| Compound | Space group | Functional | Calculated electronic band gap [eV] |
|---|---|---|---|
| orthorhombic Ti2NbGe6 | C222 | HSE06 | 0.0 |